formula & space group & case & method & result \\
\hline
CuNb2Si2 & #12 & spin-orbit: if heavy & phonons alone in r²SCAN, at 300 K & resistivity due to electron-phonon scattering at 300 K 40.61 uOhm cm; r2SCAN electron mean free path at 300 K, including any spin-orbit correction 4.7 nm \\
Sc6GeS3 & #12 & spin-orbit: if heavy & phonons alone in r²SCAN, at 300 K & resistivity due to electron-phonon scattering at 300 K 43.41 uOhm cm; r2SCAN electron mean free path at 300 K, including any spin-orbit correction 4.9 nm \\
Zr4BN2 & C2/m & spin-orbit: if heavy & phonons alone in r²SCAN, at 300 K & resistivity due to electron-phonon scattering at 300 K 38.16 uOhm cm; r2SCAN electron mean free path at 300 K, including any spin-orbit correction 5.8 nm \\
Sc2YS4 & #65 & spin-orbit: if heavy & phonons alone in r²SCAN, at 300 K & resistivity due to electron-phonon scattering at 300 K 25.73 uOhm cm; r2SCAN electron mean free path at 300 K, including any spin-orbit correction 10.0 nm \\
Sc2SbS & #166 & spin-orbit: if heavy & the Boltzmann equation for a metal (on r²SCAN's electron-phonon coupling, with PBEsol's spin-orbit correction) & resistivity due to electron-phonon scattering at 300 K 39.35 uOhm cm; lowest principal value of ρ_e-ph at 300 K from r2SCAN with any correction for spin-orbit interaction 33.79 uOhm cm; ρ_max/ρ_min over directions (r2SCAN, SOC-corrected where applicable) 1.74; r2SCAN electron mean free path at 300 K, including any spin-orbit correction 4.5 nm; τ_Drude (300 K, r2SCAN, SOC-corrected where applicable) 8.4 fs; r2SCAN resistivity of a square wire of width 8 nm at 300 K, including any spin-orbit correction 51.4 uOhm cm \\
TiZrC & #74 & spin-orbit: if heavy & phonons alone in r²SCAN, at 300 K & resistivity due to electron-phonon scattering at 300 K 46.76 uOhm cm; r2SCAN electron mean free path at 300 K, including any spin-orbit correction 8.3 nm \\
TaSc3N4 & #194 & spin-orbit: if heavy & the Boltzmann equation for a metal (on r²SCAN's electron-phonon coupling, with PBEsol's spin-orbit correction) & resistivity due to electron-phonon scattering at 300 K 27.53 uOhm cm; lowest principal value of ρ_e-ph at 300 K from r2SCAN with any correction for spin-orbit interaction 25.81 uOhm cm; ρ_max/ρ_min over directions (r2SCAN, SOC-corrected where applicable) 1.23; r2SCAN electron mean free path at 300 K, including any spin-orbit correction 27.4 nm; τ_Drude (300 K, r2SCAN, SOC-corrected where applicable) 54.4 fs; r2SCAN resistivity of a square wire of width 8 nm at 300 K, including any spin-orbit correction 90.5 uOhm cm \\
TiSc2N3 & #164 & spin-orbit: if heavy & phonons alone in r²SCAN, at 300 K & resistivity due to electron-phonon scattering at 300 K 22.67 uOhm cm; r2SCAN electron mean free path at 300 K, including any spin-orbit correction 7.3 nm \\
GaTi4C3 & #194 & spin-orbit: if heavy & phonons alone in r²SCAN, at 300 K & resistivity due to electron-phonon scattering at 300 K 19.20 uOhm cm; r2SCAN electron mean free path at 300 K, including any spin-orbit correction 13.4 nm \\
CuBa2GeSi2 & #44 & spin-orbit: if heavy & phonons alone in r²SCAN, at 300 K & resistivity due to electron-phonon scattering at 300 K 90.51 uOhm cm; electronic mean free path ℓ at T = 300 K 3.1 nm \\
Sc3N2S & #164 & spin-orbit: if heavy & phonons alone in r²SCAN, at 300 K & resistivity due to electron-phonon scattering at 300 K 16.11 uOhm cm; r2SCAN electron mean free path at 300 K, including any spin-orbit correction 13.3 nm \\
Hf2Ta2C3 & R-3m & spin-orbit: if heavy & the Boltzmann equation for a metal (on r²SCAN's electron-phonon coupling, with PBEsol's spin-orbit correction) & resistivity due to electron-phonon scattering at 300 K 22.27 uOhm cm; lowest principal value of ρ_e-ph at 300 K from r2SCAN with any correction for spin-orbit interaction 22.24 uOhm cm; ρ_max/ρ_min over directions (r2SCAN, SOC-corrected where applicable) 1.00; r2SCAN electron mean free path at 300 K, including any spin-orbit correction 10.2 nm; τ_Drude (300 K, r2SCAN, SOC-corrected where applicable) 15.9 fs; r2SCAN resistivity of a square wire of width 8 nm at 300 K, including any spin-orbit correction 47.8 uOhm cm \\
NaCl-type ScSe & - & spin-orbit: if heavy & phonons alone in r²SCAN, at 300 K & resistivity due to electron-phonon scattering at 300 K 55.80 uOhm cm; r2SCAN electron mean free path at 300 K, including any spin-orbit correction 1.8 nm \\
CuPt4Fe3 & #123 & - & phonons alone in PBEsol, with the spins held in order, at 300 K & resistivity due to electron-phonon scattering at 300 K 4.66 uOhm cm; phonon-limited electron mean free path at 300 K 35.0 nm \\
Fe6BP & #11 & - & phonons alone in PBEsol, with the spins held in order, at 300 K & resistivity due to electron-phonon scattering at 300 K 74.92 uOhm cm; phonon-limited electron mean free path at 300 K 3.5 nm \\
Ac3NaSe4 & #65 & spin-orbit: if heavy & the Boltzmann equation for a metal (on r²SCAN's electron-phonon coupling, with PBEsol's spin-orbit correction) & resistivity due to electron-phonon scattering at 300 K 58.46 uOhm cm; lowest principal value of ρ_e-ph at 300 K from r2SCAN with any correction for spin-orbit interaction 52.01 uOhm cm; ρ_max/ρ_min over directions (r2SCAN, SOC-corrected where applicable) 1.36; r2SCAN electron mean free path at 300 K, including any spin-orbit correction 5.2 nm; τ_Drude (300 K, r2SCAN, SOC-corrected where applicable) 7.5 fs; r2SCAN resistivity of a square wire of width 8 nm at 300 K, including any spin-orbit correction 80.9 uOhm cm \\
ZnMgLi3 & #160 & spin-orbit: if heavy & phonons alone in r²SCAN, at 300 K & resistivity due to electron-phonon scattering at 300 K 14.61 uOhm cm; r2SCAN electron mean free path at 300 K, including any spin-orbit correction 8.1 nm \\
Rh4Sn3As & R3 & spin-orbit: if heavy & the Boltzmann equation for a metal (on r²SCAN's electron-phonon coupling, with PBEsol's spin-orbit correction) & resistivity due to electron-phonon scattering at 300 K 69.23 uOhm cm; lowest principal value of ρ_e-ph at 300 K from r2SCAN with any correction for spin-orbit interaction 58.87 uOhm cm; ρ_max/ρ_min over directions (r2SCAN, SOC-corrected where applicable) 1.29; r2SCAN electron mean free path at 300 K, including any spin-orbit correction 3.6 nm; τ_Drude (300 K, r2SCAN, SOC-corrected where applicable) 7.8 fs; r2SCAN resistivity of a square wire of width 8 nm at 300 K, including any spin-orbit correction 74.5 uOhm cm \\